Relaxed structures from a DFT study of a Ge vacancy near the interface of pseudomorphic Ge on Si(001)

They can include metastable forms and reference structures, such as a clean host or a free molecule. Learned potentials proposed many of the starting structures, and made any amorphous part.

A periodic cell (Ge239Si240, charge -2), relaxed in HSE06:
479
Lattice="12.174 12.174 0 -12.174 12.174 0 0 0 33.8162" pbc="T T T"
Ge -0.609 1.826 0.708
Ge 3.042 3.041 0.705
Ge -1.827 5.477 0.711
Ge 1.824 6.694 0.706
Ge -6.696 7.913 0.708
Ge 5.478 7.913 0.706
Ge -3.043 9.13 0.707
Ge 9.131 9.133 0.706
Ge 0.608 10.348 0.703
Ge -7.915 11.559 0.705
Ge 4.26 11.568 0.703
Ge -4.26 12.778 0.705
Ge 7.913 12.786 0.705
Ge -0.609 14 0.696
Ge 3.041 15.223 0.705
Ge -5.479 16.433 0.702
Ge 6.696 16.442 0.705
Ge -1.827 17.653 0.703
Ge 1.824 18.871 0.707
Ge 0.608 22.523 0.711
Ge -0.001 0.003 2.179
Ge -1.217 3.65 2.179
Ge 2.433 4.867 2.172
Ge -6.089 6.09 2.178
Ge 6.086 6.084 2.169
Ge -2.434 7.306 2.177
Ge 1.218 8.522 2.17
Ge -7.304 9.737 2.178
Ge 4.869 9.743 2.169
Ge -3.649 10.954 2.178
Ge 8.522 10.96 2.172
Ge -0.006 12.177 2.164
Ge -8.528 13.384 2.167
Ge 3.652 13.396 2.168
Ge -4.871 14.605 2.168
Ge 7.309 14.617 2.167
Ge -1.213 15.824 2.164
Ge 2.43 17.047 2.178
Ge -2.436 19.478 2.17
Ge 1.215 20.695 2.177
Ge 0.61 4.257 3.64
Ge 4.259 5.476 3.631
Ge -4.26 6.696 3.64
Ge -0.605 7.914 3.637
Ge -9.133 9.131 3.64
Ge 3.044 9.132 3.63
Ge -5.475 10.342 3.64
Ge 6.696 10.351 3.631
Ge -1.819 11.56 3.639
Ge 10.345 11.57 3.64
Ge -10.349 12.787 3.642
Ge 1.818 12.793 3.621
Ge -6.7 13.986 3.622
Ge 5.481 14.014 3.622
Ge -3.037 15.208 3.621
Ge 9.13 15.213 3.642
Ge 0.601 16.44 3.639
Ge 4.256 17.658 3.64
Ge -4.262 18.868 3.63
Ge -0.613 20.086 3.637
Ge 1.22 2.438 5.115
Ge -3.647 4.87 5.102
Ge 0.008 6.089 5.099
Ge 3.662 7.308 5.091
Ge -4.863 8.519 5.11
Ge 7.294 8.519 5.09
Ge -1.202 9.738 5.109
Ge -9.746 10.956 5.102
Ge 2.426 10.969 5.077
Ge -6.089 12.17 5.098
Ge 6.093 12.192 5.079
Ge -2.434 13.388 5.096
Ge 9.735 13.389 5.115
Ge 1.215 14.612 5.096
Ge -7.311 15.809 5.079
Ge 4.87 15.831 5.098
Ge -3.645 17.032 5.077
Ge -0.017 18.263 5.109
Ge 3.644 19.481 5.11
Ge -1.227 21.912 5.099
Ge 4.253 11.599 6.518
Ge -5.472 16.402 6.518
Ge -0.609 1.826 6.579
Ge 3.052 3.055 6.574
Ge -1.816 5.478 6.564
Ge 1.838 6.7 6.558
Ge -6.696 7.913 6.571
Ge 5.478 7.913 6.565
Ge -3.028 9.126 6.573
Ge 9.117 9.126 6.558
Ge 0.632 10.347 6.573
Ge -7.919 11.567 6.563
Ge -4.26 12.776 6.56
Ge 7.903 12.772 6.575
Ge -0.61 14 6.561
Ge 3.042 15.224 6.56
Ge 6.7 16.433 6.563
Ge -1.851 17.653 6.573
Ge 1.809 18.875 6.573
Ge 0.597 22.522 6.564
Ge -1.193 3.668 8.04
Ge 2.472 4.898 8.038
Ge -6.073 6.087 8.03
Ge -2.399 7.303 8.037
Ge 1.268 8.524 8.038
Ge -7.32 9.74 8.03
Ge 4.855 9.787 7.971
Ge 8.484 10.929 8.038
Ge -3.652 10.953 8.027
Ge 0.008 12.178 8.026
Ge 12.148 12.159 8.04
Ge -8.529 13.389 8.03
Ge 3.656 13.4 8.019
Ge -4.874 14.6 8.02
Ge 7.311 14.611 8.03
Ge -1.227 15.823 8.027
Ge 2.433 17.047 8.027
Ge -6.074 18.213 7.971
Ge -2.487 19.477 8.038
Ge 1.18 20.697 8.038
Ge -3.025 3.046 9.489
Ge 0.649 4.285 9.496
Ge 4.305 5.533 9.502
Ge -4.236 6.699 9.488
Ge -0.557 7.919 9.496
Ge 3.114 9.119 9.502
Ge 6.65 10.294 9.502
Ge -5.488 10.35 9.488
Ge 10.306 11.541 9.496
Ge -1.822 11.565 9.488
Ge -10.368 12.78 9.489
Ge 1.839 12.773 9.491
Ge -6.708 14.015 9.492
Ge 5.489 13.985 9.492
Ge -3.058 15.228 9.491
Ge 0.603 16.436 9.488
Ge 4.269 17.651 9.487
Ge -4.333 18.881 9.502
Ge -0.662 20.082 9.496
Ge 3.017 21.302 9.489
Ge -4.862 8.525 10.946
Ge -6.125 12.171 10.945
Ge -2.45 13.391 10.944
Ge 1.231 14.609 10.944
Ge 4.906 15.829 10.945
Ge 3.643 19.476 10.946
Ge 1.228 2.443 10.953
Ge -3.556 4.897 10.952
Ge 0.229 6.163 10.969
Ge 4.182 7.484 10.988
Ge 6.773 8.343 10.988
Ge -1.191 9.744 10.95
Ge -9.836 10.929 10.952
Ge 2.492 10.961 10.952
Ge 6.047 12.141 10.954
Ge 9.727 13.384 10.953
Ge -7.266 15.859 10.953
Ge -3.711 17.04 10.952
Ge -0.027 18.256 10.95
Ge -1.448 21.837 10.969
Ge -0.609 1.826 12.399
Ge 3.063 3.071 12.397
Ge -1.679 5.525 12.393
Ge 2.166 6.81 12.409
Ge -6.697 7.913 12.401
Ge 8.788 9.017 12.409
Ge -3.029 9.136 12.402
Ge 0.651 10.343 12.399
Ge -7.976 11.555 12.4
Ge -4.29 12.795 12.409
Ge 7.892 12.755 12.397
Ge -0.609 14 12.404
Ge 3.072 15.205 12.409
Ge 6.757 16.446 12.4
Ge -1.87 17.658 12.399
Ge 1.81 18.865 12.402
Ge 0.46 22.476 12.393
Ge 4.305 11.44 12.492
Ge -5.525 16.56 12.492
Ge 5.958 6.484 13.64
Ge 4.997 9.342 13.64
Ge 3.674 13.35 13.843
Ge -4.893 14.651 13.843
Ge -1.18 3.667 13.86
Ge 2.533 4.91 13.882
Ge -6.071 6.087 13.858
Ge -2.39 7.314 13.858
Ge 1.325 8.551 13.883
Ge -7.322 9.739 13.858
Ge 8.422 10.917 13.882
Ge -3.654 10.964 13.858
Ge 0.016 12.169 13.857
Ge 12.135 12.16 13.86
Ge -8.534 13.403 13.858
Ge 7.315 14.598 13.858
Ge -1.235 15.832 13.857
Ge 2.435 17.037 13.858
Ge -2.544 19.449 13.883
Ge 1.171 20.687 13.858
Ge -3.027 3.049 15.306
Ge 0.658 4.29 15.299
Ge 4.402 5.522 15.291
Ge -4.234 6.697 15.309
Ge -0.547 7.919 15.299
Ge 3.181 9.188 15.298
Ge -5.485 10.35 15.314
Ge 6.553 10.306 15.291
Ge 10.297 11.537 15.299
Ge -1.818 11.566 15.315
Ge -10.366 12.778 15.306
Ge 1.844 12.781 15.322
Ge -6.699 14.011 15.32
Ge 5.48 13.99 15.32
Ge -3.063 15.22 15.322
Ge 0.599 16.435 15.315
Ge 4.266 17.651 15.314
Ge -4.401 18.813 15.298
Ge -0.672 20.082 15.299
Ge 3.015 21.304 15.309
Ge 1.224 2.446 16.768
Ge -3.645 4.867 16.779
Ge 0.019 6.092 16.782
Ge 3.659 7.308 16.762
Ge -4.863 8.521 16.773
Ge 7.296 8.519 16.761
Ge -1.193 9.736 16.77
Ge -9.748 10.96 16.779
Ge 2.456 10.95 16.785
Ge -6.091 12.179 16.778
Ge 6.079 12.153 16.78
Ge -2.435 13.393 16.777
Ge 9.73 13.381 16.768
Ge 1.216 14.608 16.777
Ge -7.298 15.849 16.78
Ge 4.871 15.822 16.778
Ge -3.675 17.051 16.785
Ge -0.026 18.265 16.77
Ge 3.643 19.479 16.773
Ge -1.238 21.909 16.782
Si -0.61 1.826 18.167
Si -1.816 5.48 18.178
Si 1.847 6.703 18.182
Si -6.697 7.913 18.176
Si 5.478 7.914 18.181
Si -3.029 9.13 18.174
Si 9.108 9.124 18.182
Si 0.623 10.353 18.186
Si -7.916 11.566 18.183
Si 4.258 11.581 18.204
Si -4.26 12.78 18.185
Si 7.903 12.78 18.179
Si -0.61 14 18.186
Si -9.122 15.221 18.179
Si 3.041 15.221 18.185
Si -5.477 16.42 18.204
Si 6.697 16.434 18.183
Si -1.842 17.648 18.186
Si 1.81 18.871 18.174
Si 0.597 22.521 18.178
Si -0.003 0.004 19.53
Si -1.216 3.649 19.53
Si 2.436 4.87 19.535
Si -6.088 6.088 19.533
Si 6.085 6.088 19.538
Si -2.43 7.304 19.533
Si 1.222 8.522 19.537
Si -7.305 9.739 19.533
Si 4.87 9.739 19.538
Si -3.646 10.953 19.533
Si 8.519 10.957 19.535
Si 0.001 12.174 19.539
Si -8.524 13.394 19.536
Si 3.649 13.401 19.55
Si -4.868 14.6 19.55
Si 7.305 14.607 19.536
Si -1.22 15.827 19.539
Si 2.427 17.048 19.533
Si -2.441 19.479 19.537
Si 1.211 20.697 19.533
Si -3.043 3.045 20.893
Si 0.61 4.259 20.892
Si 4.262 5.476 20.897
Si -4.26 6.697 20.891
Si -0.605 7.915 20.894
Si 3.046 9.133 20.899
Si -5.476 10.346 20.891
Si 6.693 10.351 20.897
Si -1.826 11.566 20.898
Si 10.345 11.568 20.892
Si -10.35 12.782 20.893
Si 1.823 12.787 20.903
Si -6.698 13.994 20.901
Si 5.479 14.007 20.901
Si -3.042 15.214 20.903
Si 0.607 16.435 20.898
Si 4.257 17.655 20.891
Si -4.265 18.868 20.899
Si -0.614 20.086 20.894
Si 3.041 21.304 20.891
Si 1.216 2.434 22.252
Si -3.651 4.871 22.251
Si -0.001 6.086 22.251
Si 3.651 7.304 22.254
Si -4.869 8.521 22.252
Si 7.304 8.524 22.254
Si -1.217 9.739 22.254
Si -9.742 10.956 22.251
Si 2.434 10.958 22.256
Si -6.088 12.169 22.255
Si 6.087 12.176 22.255
Si -2.435 13.39 22.26
Si 9.739 13.393 22.252
Si 1.216 14.611 22.26
Si -7.306 15.825 22.255
Si 4.869 15.832 22.255
Si -3.653 17.043 22.256
Si -0.002 18.262 22.254
Si 3.65 19.48 22.252
Si -1.218 21.915 22.251
Si -0.61 1.826 23.611
Si 3.042 3.042 23.612
Si -1.826 5.48 23.611
Si 1.825 6.695 23.611
Si -6.697 7.913 23.61
Si 5.478 7.914 23.612
Si -3.044 9.131 23.611
Si 9.13 9.132 23.611
Si 0.608 10.349 23.613
Si -7.915 11.562 23.611
Si 4.261 11.567 23.613
Si -4.263 12.782 23.614
Si 7.913 12.785 23.612
Si -0.61 14.001 23.617
Si 3.044 15.219 23.614
Si -5.48 16.434 23.613
Si 6.696 16.439 23.611
Si -1.827 17.652 23.613
Si 1.825 18.87 23.611
Si 0.607 22.521 23.611
Si -0.001 0 24.969
Si -1.218 3.653 24.969
Si 2.433 4.869 24.969
Si -6.087 6.089 24.97
Si 6.086 6.087 24.97
Si -2.435 7.305 24.97
Si 1.216 8.521 24.97
Si -7.306 9.738 24.97
Si 4.869 9.74 24.97
Si -3.653 10.956 24.971
Si 8.522 10.958 24.969
Si 0 12.174 24.973
Si -8.523 13.39 24.969
Si 3.653 13.393 24.972
Si -4.872 14.608 24.972
Si 7.304 14.611 24.969
Si -1.219 15.827 24.973
Si 2.434 17.045 24.971
Si -2.435 19.48 24.97
Si 1.216 20.696 24.97
Si -3.044 3.045 26.328
Si 0.608 4.261 26.328
Si 4.259 5.479 26.327
Si -4.261 6.697 26.328
Si -0.609 7.914 26.328
Si -9.132 9.13 26.328
Si 3.043 9.131 26.328
Si -5.48 10.348 26.328
Si 6.696 10.349 26.328
Si -1.827 11.566 26.329
Si 10.347 11.566 26.328
Si -10.349 12.782 26.328
Si 1.827 12.783 26.329
Si -6.698 14 26.329
Si 5.479 14.001 26.329
Si -3.046 15.218 26.33
Si 0.608 16.435 26.329
Si 4.261 17.653 26.328
Si -4.262 18.87 26.328
Si -0.61 20.087 26.328
Si 1.216 2.435 27.686
Si -3.653 4.871 27.686
Si -0.001 6.087 27.686
Si 3.651 7.305 27.686
Si -4.871 8.522 27.686
Si 7.304 8.523 27.686
Si -1.218 9.74 27.687
Si -9.74 10.956 27.686
Si 2.435 10.956 27.687
Si -6.089 12.174 27.686
Si 6.088 12.175 27.686
Si -2.436 13.392 27.687
Si 9.739 13.392 27.686
Si 1.217 14.609 27.687
Si -7.307 15.826 27.686
Si 4.87 15.827 27.686
Si -3.654 17.045 27.687
Si -0.001 18.261 27.686
Si 3.652 19.479 27.686
Si -1.218 21.913 27.686
Si -0.609 1.826 29.044
Si 3.042 3.043 29.045
Si -1.827 5.479 29.044
Si 1.825 6.696 29.044
Si -6.696 7.913 29.045
Si 5.478 7.914 29.044
Si -3.044 9.131 29.044
Si 9.13 9.131 29.044
Si 0.609 10.348 29.045
Si -7.915 11.565 29.045
Si 4.262 11.565 29.044
Si -4.263 12.783 29.044
Si 7.913 12.784 29.045
Si -0.609 14 29.044
Si 3.044 15.218 29.044
Si -5.481 16.436 29.044
Si 6.696 16.436 29.045
Si -1.827 17.653 29.045
Si 1.825 18.87 29.044
Si 0.608 22.522 29.044
Si 0 0 30.402
Si -1.219 3.653 30.402
Si 2.433 4.87 30.403
Si -6.087 6.088 30.403
Si 6.086 6.088 30.403
Si -2.435 7.306 30.402
Si 1.217 8.521 30.403
Si -7.306 9.739 30.403
Si 4.87 9.739 30.403
Si -3.654 10.957 30.402
Si 8.522 10.957 30.403
Si 0 12.174 30.402
Si -8.523 13.39 30.403
Si 3.653 13.392 30.401
Si -4.872 14.609 30.401
Si 7.304 14.61 30.403
Si -1.219 15.826 30.402
Si 2.435 17.044 30.402
Si -2.435 19.479 30.403
Si 1.216 20.695 30.402
Si -3.044 3.045 31.763
Si 0.607 4.261 31.762
Si 4.259 5.478 31.762
Si -4.26 6.698 31.762
Si -0.61 7.912 31.762
Si 3.043 9.13 31.762
Si -5.479 10.347 31.762
Si 6.696 10.349 31.762
Si -1.827 11.565 31.76
Si 10.348 11.566 31.762
Si -10.349 12.781 31.763
Si 1.827 12.783 31.759
Si -6.697 13.998 31.762
Si 5.478 14.003 31.762
Si -3.046 15.218 31.759
Si 0.608 16.436 31.76
Si 4.26 17.654 31.762
Si -4.262 18.871 31.762
Si -0.609 20.088 31.762
Si 3.042 21.303 31.762
Si 1.216 2.434 33.116
Si -3.651 4.873 33.116
Si -0.002 6.086 33.117
Si 3.651 7.304 33.116
Si -4.87 8.522 33.117
Si 7.304 8.523 33.116
Si -1.218 9.739 33.115
Si -9.742 10.953 33.116
Si 2.434 10.958 33.114
Si -6.088 12.171 33.117
Si 6.087 12.176 33.114
Si -2.438 13.391 33.111
Si 9.739 13.393 33.116
Si 1.219 14.61 33.111
Si -7.306 15.824 33.114
Si 4.869 15.829 33.116
Si -3.653 17.043 33.114
Si 0 18.261 33.115
Si 3.651 19.478 33.117
Si -1.216 21.915 33.117
